DFT results

At the LAK with a full core hole on r2SCAN geometries level, an O atom (neighbours Ga at 1.83 Å (which has 4 O), In at 2.14 Å (6 O), Zn at 2.15 Å (4 O), In at 2.59 Å (5 O)) in low-density a-InGaZnO4 (ρ = 5.53 g/cm³) (non-defective cell, melt-quench realization 7, spectrum broadened by 1 eV, photon energies calibrated using the experimental ZnO peak) (remark: not checked against measurements; a learned potential made the glass) shows a X-ray absorption cross-section σ at O K-edge peak 1 of 3 of 0.98 Mb, an O K-edge absorption cross section at the 2nd of 3 peaks of 0.93 Mb and a maximum cross-section of the 3rd of 3 peaks in the O K-edge absorption spectrum of 0.34 Mb.